Crystal & System & Functional & Remark & Result \\
\hline
ferroelectric orthorhombic hafnium oxide & Mg substitutional on Hf complexed with the O vacancy, charge -1, spin 1/2, on the O site with 3 Hf at a mean 2.10 Å, about C1 symmetry, nucleus: O with 2 Hf at 2.00 to 2.08 Å and 1 Mg at 2.12 Å, 3.18 Å from the atom with the most spin & HSE06 & the electron may be partly the host's own & ¹⁷O isotropic hyperfine coupling constant -23.1 MHz; anisotropic ¹⁷O hyperfine coupling constant b (A∥ = a + 2b) -3.07 MHz; ∫(ρ↑ − ρ↓) dV over the atom's Voronoi cell 0.041 electrons; integrated s spin density inside the atomic PAW sphere 0.003 electrons; net p-electron spin within the atom's projector augmented-wave sphere 0.014 electrons \\
alpha-alumina & Ca substitutional on Al complexed with the O vacancy, charge 0, spin 1/2, about C1 symmetry, nucleus: O with 4 Al at 1.87 to 1.98 Å, 3.28 Å from the atom with the most spin & DD-PBE0 on HSE06 geometries & - & ¹⁷O isotropic hyperfine coupling constant -38.6 MHz; anisotropic ¹⁷O hyperfine coupling constant b (A∥ = a + 2b) -6.39 MHz; ¹⁷O nuclear quadrupole coupling e²Qq/h 2.24 MHz; ∫(ρ↑ − ρ↓) dV over the atom's Voronoi cell 0.055 electrons \\